Within WC, cubic AlPdTcTi [F$\bar{4}$3m, cubic] is found to have a formation energy of -0.67 eV per atom.
tetragonal Au$_4$MgPd$_4$ [I4/mmm, tetragonal] was studied in PET-OMat-S (machine-learned potential), where its formation energy equals -0.31 eV per atom.
ScCoCuSn [F-43m] was studied in PBEsol, where its formation energy equals -0.38 eV per atom.
Within PET-MAD-S 1.6 (machine-learned potential), Ge3Sn5 [Fmm2] is found to have a formation energy of 0.05 eV per atom.
monoclinic Al$_4$AuNi$_7$ [Pm, monoclinic] was studied in MACE-MPA-0 (machine-learned potential), where its formation energy equals -0.47 eV per atom.
Within PBEsol, Sn3Te4 [C2/m] is found to have a formation energy of -0.24 eV per atom.
Within HSE06, tetragonal AlPbTa$_4$ [I422, tetragonal] is found to have a formation energy of 0.22 eV per atom.
Cu2SrSnSe4 [I-42m] was studied in PBEsol, where its formation energy equals -0.63 eV per atom.
Within PBEsol+D3, rhombohedral SbSnTe$_3$ [R$\bar{3}$, rhombohedral] (remark: doubtful: it includes the strain energy of another functional's geometry) is found to have a formation energy of -0.07 eV per atom.
rhombohedral Bi$_2$Sb$_2$Se$_3$Te$_3$ [R3m, rhombohedral] was studied in mBEEF (remark: doubtful: it includes the strain energy of another functional's geometry), where its formation energy equals -0.18 eV per atom.
GaBiO4 [Cmmm] was studied in WC, where its formation energy equals -1.20 eV per atom.
Within MACE-MPA-0 (machine-learned potential), orthorhombic Co$_3$Cu$_2$Ni [Amm2, orthorhombic] is found to have a formation energy of 0.11 eV per atom.